Simulation summary

Compound; Space group; Functional; Remark; Result; experiment
LuHf3NiRh3Bi4; R3m; r2SCAN+rVV10; -; formation energy -0.71 eV/atom; -
VAgO3(010) slab; Fmmm; DFT (r2SCAN); -; ionization energy 6.18 eV; -
YThB5; P21/c; PBEsol, at 300 K with vibrations; -; volume at 300 K with vibrations by PBEsol 12.77 Å³ per atom; -
Tl2ScInS4; R-3m; r2SCAN+rVV10; -; volume 23.3 Å³/atom; -
B2O3-II; -; r2SCAN+rVV10; -; formation energy -2.56 eV/atom; B2O3 (phase not stated): formation enthalpy = -1272.8 kJ/mol (298 K)
MoInO3; R3c; r2SCAN+U; the magnetic order is undecided; "largest atomic moment 1.82 μB; magnetisation 0.56 T; lead of parallel spins over the best other order 0.1 meV per magnetic atom"; -
Nb3HoO6; P6_322; DFT (r2SCAN); -; volume 12.7 Å³/atom; -
BaRb2GeTe4; P2_13; r2SCAN+rVV10; -; net magnetic moment 0.00 μB/atom; -